DFT results

Crystal & Space group & Case & Theory & Result \\
\hline
RaIF & P4/nmm & temperature: 300 & r2SCAN & share of the heat-carrying phonons' scattering that is by four-phonon collisions at 300 K by the Boltzmann equation in r2SCAN 21 %; free path beyond which half of the heat is carried at 300 K by the Boltzmann equation in r2SCAN 9.0 nm \\
ullmannite-type IrSbSe & P213 & temperature: 300 & r2SCAN & share of the heat-carrying phonons' scattering that is by four-phonon collisions at 300 K by the Boltzmann equation in r2SCAN 2 %; free path beyond which half of the heat is carried at 300 K by the Boltzmann equation in r2SCAN 136.5 nm \\
arsenopyrite-type rhodium diphosphide & P2$_{1}$/c, monoclinic & - & r2SCAN & share of the heat-carrying phonons' scattering that is by four-phonon collisions at 300 K by the Boltzmann equation in r2SCAN 2 % \\
Ba$_{3}$RhC$_{3}$N$_{3}$ & P6$_{3}$/m, hexagonal & temperature: 300 & r2SCAN & share of the heat-carrying phonons' scattering that is by four-phonon collisions at 300 K by the Boltzmann equation in r2SCAN 31 %; free path beyond which half of the heat is carried at 300 K by the Boltzmann equation in r2SCAN 31.6 nm \\
rhodium(III) oxide (Rh$_{2}$O$_{3}$) & R-3c, rhombohedral & temperature: 300 & r2SCAN & share of the heat-carrying phonons' scattering that is by four-phonon collisions at 300 K by the Boltzmann equation in r2SCAN 2 %; free path beyond which half of the heat is carried at 300 K by the Boltzmann equation in r2SCAN 168.5 nm \\
half-Heusler TiPtGe & F-43m & temperature: 300 & r2SCAN & share of the heat-carrying phonons' scattering that is by four-phonon collisions at 300 K by the Boltzmann equation in r2SCAN 3 %; free path beyond which half of the heat is carried at 300 K by the Boltzmann equation in r2SCAN 168.7 nm; rise in the lattice thermal conductivity in r2SCAN at 300 K with one isotope of each element 3.4 % \\
PbHgP$_{14}$ & Pnma, orthorhombic & temperature: 300 & r2SCAN & share of the heat-carrying phonons' scattering that is by four-phonon collisions at 300 K by the Boltzmann equation in r2SCAN 8 %; free path beyond which half of the heat is carried at 300 K by the Boltzmann equation in r2SCAN 15.8 nm \\
CuGaGe2P4 & I-4 & temperature: 300 & r2SCAN & share of the heat-carrying phonons' scattering that is by four-phonon collisions at 300 K by the Boltzmann equation in r2SCAN 10 %; free path beyond which half of the heat is carried at 300 K by the Boltzmann equation in r2SCAN 397.6 nm; rise in the lattice thermal conductivity in r2SCAN at 300 K with one isotope of each element 8.3 % \\